First-principles data

AuCuPd (space group P2/m, #10), +2.4% shear, axes [100] and [010] by PBEsol => DOS at the Fermi level 0.330 states/eV per atom, strain-induced change in total energy 2.147 meV per atom, shear stress component 1.946 GPa
MnSiS3, sheet by LDA => DOS at the Fermi level 0.439 states/eV per atom, spin polarisation near the Fermi level -40.38 %, highest spin moment of any atom 2.228 μB
Pt₄C (space group Pm-3m, #221), lattice parameters set to Ir₄C values by r2SCAN => DOS at the Fermi level 0.884 states/eV per atom
MgPb (space group R-3m, #166), lattice parameters set to InPb values by PBE => DOS at the Fermi level 0.502 states/eV per atom, modulus of rigidity (Hill average) 6.65 GPa, Hill-averaged Young's modulus 18.16 GPa, stiffness matrix element C11 43.95 GPa, stiffness matrix element C12 19.45 GPa, stiffness matrix element C13 16.62 GPa